First-principles data

The band of the symmetric C-H stretch of CH3 bonded to Si (3 modes per cell) at the reacting site after the step O-H* + SiMe3(NMe2) → O-SiMe3* + HNMe2 on hydroxylated MgO(111), with 13.1 bridging OH per nm² (0.9 nm² cell) was studied in r2SCAN+rVV10 (remark: such values missed their lab check in r2SCAN+rVV10; the product may have lower forms), where its min. harmonic freq. in the band equals 2992 cm⁻¹ and its harmonic vibrational frequency of the band's highest mode equals 2996 cm⁻¹.
the aqueous cleavage of the Si-O bond of Si(OSiH3)2F-OSiH3 (a cluster model of SiO2) by HF with H3PO4 (3 further explicit waters, etchant at 1 mol/L, its parts already together, associative path) was studied in PBE0-D3(BJ)/SMD//B3LYP-D4 (remark: this method missed its lab check), where its reactant-complex free energy at 25 °C, referenced to the free reactants equals 30.8 kJ mol⁻¹, its relative Gibbs energy of TS1 (Si-F bond forming and H transfer, 25 °C, separated reactants taken as zero) equals 64.4 kJ mol⁻¹, its Gibbs energy change from the separated reactants to the first intermediate (adduct) at 25 °C equals 46.3 kJ mol⁻¹, its Gibbs energy ΔG of the 2nd intermediate (addition complex) relative to the infinitely separated reactants at 25 °C equals 51.8 kJ mol⁻¹, its relative Gibbs energy of TS3 (Si-O scission, 25 °C, separated reactants = 0) equals 60.0 kJ mol⁻¹ and its G(product complex) − G(separated reactants) at 25 °C equals 34.0 kJ mol⁻¹.
the reaction CH3C(O)2CHC(CH3)O* → acac* + O* on Ru(10-11) (acac: acetylacetonate) was studied in r2SCAN+rVV10//rev-vdW-DF2 (remark: the same calculation in rev-vdW-DF2 missed its lab check), where its activation barrier relative to the adsorbed reactant equals 0.38 eV.
Within DD-RSH-CAM, a Ga-for-Ta substitution in B-tantalum pentoxide [C2/c] is found to have a shortest Ga–O bond length, q = 0 of 1.83 angstrom, a Ga displacement from the ideal lattice site, charge state 0 of 0.24 angstrom, a shortest Ga–O bond length, q = -1 of 1.91 angstrom, a Ga displacement from the ideal lattice site, charge state -1 of 0.18 angstrom, a shortest Ga–O bond length, q = -2 of 1.88 angstrom and a Ga displacement from the ideal lattice site, charge state -2 of 0.08 angstrom.
Within r2SCAN+rVV10, a Cl atom (bonded to Hf; one of 4 alike) of intact adsorbed HfCl4 on Si(100)-(2×1), with one H on each dimer atom (coverage 0.85 per nm²) is found to have a r(Cl-Hf) of 2.32 angstrom and a height z (z = 0 at the top heavy atom of the adsorbate-free surface) of 4.0 angstrom.
polar orthorhombic (Pca21) Hf0.5Zr0.5O2 with N on 6.25% of the anion sites and compensating vacancies on 3.12% of the O sites (stress-free, one quasi-random Hf16Zr16O58N4 cell, lowest unconstrained path found for polarization reversal in 32 formula units) was studied in HSE06 on r2SCAN+rVV10 geometries (remark: not checked against measurements), where its polarization switching barrier equals 41.4 meV per formula unit.
Within r2SCAN, P42/nmc tetragonal HfO2, Y on 6.25% of cation sites, compensating O vacancies on 1.56% of O sites (epitaxially strained to the (001) plane of the polar phase at -2% biaxial strain, in its own lowest-energy orientation, single Hf30Y2O63 SQS) (remark: not checked against measurements) is found to have a mean optical dielectric constant of 4.70.
AlN (aluminum nitride) [P63mc] (wurtzite phase, under pure shear stress on the (11-22) plane in the [11-2-3] direction) was studied in PBEsol, where its shear stress based on instantaneous area at a shear strain γ of 14.9% equals 11.5 GPa, its shear stress based on instantaneous area at a shear strain γ of 15.8% equals 10.9 GPa and its shear stress based on instantaneous area at a shear strain γ of 17.5% equals 6.96 GPa.
the W/TiN/W sandwich with bcc (110) metal and a 11-plane, N-terminated B1 TiN(111) interlayer (listed bottom to top, 10:9:10 surface-cell match, strain ≤ 1.3%, close-packed rows parallel) was studied in PBEsol + SOC + Landauer transport (remark: the same calculation in r2SCAN missed its lab check on sharp joins of pure metals; an idealized interface), where its resistance–area product (RA) equals 2.83 fΩ m², its average electron reflection coefficient equals 67.9 % and its Landauer conductance per unit cross-sectional area equals 0.2404 ×10¹⁵ S/m².
Within CCSD(T)//ωB97X-D3(BJ), the dissociation of RuBr3 into RuBr2 and Br in the gas phase (remark: not checked against measurements) is found to have a D_0 of 1.95 eV.
the reaction CH3CH2CH2CH2* → CH3CH2CHCH2* + H* on Rh(111) was studied in rev-vdW-DF2, where its length of the breaking C-H bond in the transition state equals 1.48 angstrom, its absolute value of the transition-state imaginary frequency, frozen slab equals 817 cm⁻¹, its q_ads(TS), net Bader charge equals -0.06 e and its zero-point energy contribution to the forward activation barrier equals -0.14 eV.
the reaction 1/2 [RuF5]2(g) + 9/2 SiH3Cl(g) → RuSi(s) + 5/4 SiF4(g) + 9/4 SiCl2(g) + 27/4 H2(g) was studied in RPBE//rev-vdW-DF2 (remark: this method missed its lab check, putting depositions too far uphill), where its reaction energy (electronic) equals -7.66 eV, its reaction Gibbs energy at 200 °C with all gaseous species at partial pressures of 1 bar equals -10.87 eV, its reaction Gibbs energy at 300 °C with all gaseous species at partial pressures of 1 bar equals -11.47 eV and its reaction Gibbs energy at 400 °C with all gaseous species at partial pressures of 1 bar equals -12.08 eV.
Within r2SCAN+rVV10, the reaction MoO2Cl2 → MoOCl2* + O* at a full inhibitor layer of hexafluoroacetylacetone (enol) (bound by Hhfac → C5HO2F6* + ½ H2; 2.6 per nm²) on Mo(110) (clean surface) (simulation cell cross-section 1.54 nm²) (remark: not checked against measurements; other bonds change too; the inhibitors move aside, over an unknown barrier; the top may be a constrained point on the way into the layer) is found to have a transition-state level, with the zero of energy at the separated reactants of 0.52 eV and a transition-state destabilization by the inhibitor (positive if raised), inhibited minus uninhibited surface at their respective best sites of 5.68 eV.
Within ωB97M(2)//PBE0-D3(BJ), the gas-phase reaction W(OiPr)6 + NH3 → W(NH2)(OiPr)5 + iPrOH (remark: not checked against measurements; the barrier from the reactants' complex may be much higher) is found to have an enthalpy of activation, ΔH‡, at T = 298 K for a single step, with separated reactants as the zero of enthalpy of 118.3 kJ mol⁻¹.
The initial uptake of HfI4 after the inhibitor bis(dimethylamino)dimethylsilane (100 Pa; a layer with a one-molecule gap in each cell wherever it stays) on clean W(110) vs. a-Si3N4, σ(NH2) = 4.3 nm⁻², σ(NH) = 4.3 nm⁻² (precursor pressure of 10 Pa) was studied in transition-state theory on r2SCAN+rVV10 (no better than guessing on published processes) (remark: this method missed its lab check on sticking probabilities; first steps on ideal surfaces, not a film's selectivity; one patch of a glass that a learned potential made; the slab has a lower form; this approach missed its lab check on selectivity; uptake on Si3N4 may be too high; uptake on W(110) may be too high), where its lg of the substrate-to-substrate uptake rate ratio, W(110) divided by Si3N4, T = 150 °C equals 0.0, its lg of the substrate-to-substrate uptake rate ratio, W(110) divided by Si3N4, T = 250 °C equals 0.0 and its lg of the substrate-to-substrate uptake rate ratio, W(110) divided by Si3N4, T = 350 °C equals 0.0.
the reaction GeCl(NH2)3(g) + e⁻ → GeCl(NH2)2⁻(g) + NH2(g) was studied in B2GP-PLYP-D3(BJ)//ωB97X-D3(BJ) (remark: not checked against measurements), where its thermodynamic energy threshold E_thr at 0 K equals 1.29 eV.
In4PdSr [Cmcm] (r2SCAN-relaxed structure, a < c < b) was studied in HSE06 + Boltzmann transport with a constant mean free path (remark: the same calculation in r2SCAN missed its lab check; a component's sign depends on the scattering that is assumed), where its initial slope dρ_H/dB of the ordinary Hall resistivity for B ∥ a at 295 K (negative if electron-like) equals 0.928 ×10⁻¹⁰ m³/C, its initial slope dρ_H/dB of the ordinary Hall resistivity for B ∥ b at 295 K (negative if electron-like) equals 1.08 ×10⁻¹⁰ m³/C, its low-field ordinary R_H (295 K, H ∥ c) equals 1.96 ×10⁻¹⁰ m³/C and its low-field ordinary Hall constant at 295 K, averaged over field directions (positive if hole-like) equals 1.32 ×10⁻¹⁰ m³/C.
Within HSE06 (partly with r2SCAN force constants) + T-matrix and Boltzmann transport, a Sn-for-Zn substitution in sphalerite zinc selenide (charge +2, defect conc. 1E20 cm-3, w/o free-carrier scattering) (remark: the same calculation in r2SCAN missed its lab check on dopants that give free carriers; the change in the bonds probably reaches beyond the atoms calculated) is found to have a mean phonon-defect scattering rate at 0.5 THz (mass perturbation only) of 0.013 ns⁻¹, a mean phonon-defect scattering rate at 1 THz (mass perturbation only) of 0.38 ns⁻¹, a mean phonon-defect scattering rate at 1.5 THz (mass perturbation only) of 7.2 ns⁻¹, a mean phonon-defect scattering rate at 2 THz (mass perturbation only) of 20 ns⁻¹ and a mean phonon-defect scattering rate at 3 THz (mass perturbation only) of 11 ns⁻¹.
Within r2SCAN, near-interface oxygen vacancy in a-Al2O3/a-InGaZn4O7 (3.9 Å from interface 2 in a-Al2O3, coordinated by 4 Al, E_F at the a-InGaZn4O7 VBM, chemical potential referenced to O2 molecules) (remark: one site in one model; not checked against measurements) is found to have an E_f (q = +1) of 3.89 eV.
Within r2SCAN-D4//PBE0-D3(BJ), the gas-phase reaction BiH2(hmds) → BiH2 + hmds (hmds: bis(trimethylsilyl)amido) (remark: not checked against measurements) is found to have a bond dissociation enthalpy at 298 K of 216.0 kJ mol⁻¹.
one added water molecule (whole or as two hydroxyls) in amorphous In-Zn oxide (In:Zn = 5:1) (at a site beside a void where it rests at charge 0 as two hydroxyls, with O bonded to In at 2.17 Å, In at 2.30 Å, In at 2.34 Å, and O bonded to In at 2.17 Å, In at 2.32 Å, In at 2.58 Å) was studied in HSE06 (relaxed in HSE06) (remark: a learned potential made the glass; not checked against measurements, and a related check on crystals missed; one site in one model), where its E_2OH − E_molecule equals -0.32 eV.
P42/nmc tetragonal Hf0.5Zr0.5O2, Fe on 18.8% of cation sites, compensating O vacancies on 4.69% of O sites (0 GPa, Hf13Zr13Fe6O61 quasirandom supercell, single configuration) was studied in PBEsol (remark: the same calculation in r2SCAN+rVV10 missed its lab check; the tetragonal cell is distorted, and is tetragonal only on average; the gap is narrow, which makes responses unsure), where its mean strain-clamped static permittivity, electronic plus ionic equals 33.8, its smallest principal value of ε_r^S (static) equals 24.8, its ε_2^S (static, ε_1^S ≤ ε_2^S ≤ ε_3^S, principal values) equals 34.1 and its highest principal static k value at fixed strain equals 42.6.
the gas-phase dissociative electron attachment e⁻ + InCl3(NCMe) → InCl3⁻ + MeCN (NCMe: acetonitrile) was studied in r2SCAN-D4//ωB97X-D3(BJ) (remark: not checked against measurements), where its thermodynamic energy threshold E_thr at 0 K equals -1.59 eV.
The reaction Zn(hfac)* + F* → ZnF(hfac)(g) at the added Zn atom (originally bonded to 5 F) on ZnF2(110) plus one ZnF2 unit (1.65 nm^2 surface supercell) was studied in RPBE//r2SCAN+rVV10 (remark: not checked against measurements), where its desorption energy of the etching product equals 0.48 eV.